Within B3LYP-D4/C-PCM, the second transition structure in the reaction where H3PO4 cleaves the Si–N bond of Si(NH2)3–NH2 (a molecular model of silicon nitride) in water (4 further explicit waters, etchant at 1 mol/L, associative path; at this point: 3 H transfers) is found to have a Si-N distance (bond to the leaving group) of 1.718 Å and a magnitude of the imaginary frequency of 330 cm-1.